Computed values

DFT-HSE06 run on tetragonal TaFe4Al3 (110) surface [No. 123], thickness t = 8.3 Å finished: calculated electronic band gap = 0.0 eV
DFT-PBEsol run on monoclinic ordered HfTe0.5Se3.5 [No. 6] finished: density of states within about 0.4 eV of the Fermi energy = 0.199 states/eV per atom, Hill shear modulus = 32.04 GPa, Young's modulus (Voigt–Reuss–Hill average) = 73.92 GPa, maximum zone-centre vibrational frequency of the computational cell = 225.4 cm-1, energy of mixing ΔE_mix (reference states: HfTe4 and HfSe4, both in space group P4/mcc) = 1.751 meV/atom, Voigt-Reuss-Hill Poisson ratio ν_VRH = 0.154